Computed values

Mo3Re2C in P4132, (111) surface
functional: DFT (r2SCAN)
surface energy: 3.14 J m-2

NiTeO3 in Pnma
functional: r²SCAN+U
volume: 11.7 Å³/atom

CaPtO3 in Cmcm
functional: DFT (r2SCAN)
heat of formation: -1.80 eV/atom

Y2Sc3Rh2 in C2/m
functional: DFT (r2SCAN)
volume: 23.0 Å³/atom

MnFe4Al3 in P4/mmm
functional: DFT (r2SCAN)
theoretical VBM–CBM gap: 0.00 eV

La2Ni2Ag in Cmmm
functional: DFT (r2SCAN)
shear modulus G: 18 GPa
Young's modulus E: 49 GPa

Ag16Cu8PtP7Se32 in P1
functional: DFT (r2SCAN)
D_calc: 5.86 g/cc
ΔE vs. competing phases: 40 meV/atom
cohesive energy (E_coh): 3.08 eV/atom
N(EF): 0.00 per eV per atom

Ho2Ta3Ge4 in P21/c
functional: DFT (r2SCAN)
volume: 18.4 Å³/atom

Cu2HgIn2S5 in C2221
functional: DFT (r2SCAN)
volume: 22.1 Å³/atom

alpha-lithium aluminum oxide
functional: hybrid DFT (HSE06)
theoretical VBM–CBM gap: 8.45 eV

Rb2NiAs2 in Cmcm
functional: r²SCANh
theoretical VBM–CBM gap: 1.25 eV

Ba3NiO4 in R-3c
functional: HSEsol
largest atomic magnetic moment: 1.45 Bohr magnetons
spontaneous magnetization: 0.00 T
E(lowest non-FM order) − E(FM): -3 meV per magnetic atom

Th2NiRu in Fm-3m, (110) face, without spin polarization
functional: DFT (r2SCAN)
work function Φ: 2.92 eV

CaAgF4 in I4/mcm
functional: DFT (r2SCAN)
degree of elongation of the equilibrium particle shape: 1.2
particle flatness (Wulff model): 1
Wulff area fraction of the main facet family: 75 %
area-weighted mean surface energy from the Wulff construction: 0.56 J m-2
ΔEf (5 nm particle): -2.734 eV/atom
equilibrium crystal shape (ECS) sphericity Ψ: 0.90

TiNiIr in P63/mmc
functional: DFT (r2SCAN)
volume: 13.2 Å³/atom

CdIn4Sb4S in R3m
functional: a learned potential, on slabs that it relaxed and DFT didn't
⟨γ⟩_Wulff (MLIP-relaxed slabs, not DFT-relaxed): 0.56 J m-2
percentage area of the dominant form in the equilibrium habit, from slabs optimised with a machine-learned interatomic potential and not DFT: 51 %
flatness of the Wulff polyhedron based on surface slabs relaxed only with a machine-learned force field: 1
elongation of the equilibrium crystal shape from slabs relaxed with a machine-learned potential rather than DFT: 1.06
Wulff shape sphericity (MLIP-relaxed slabs, no DFT relaxation): 0.912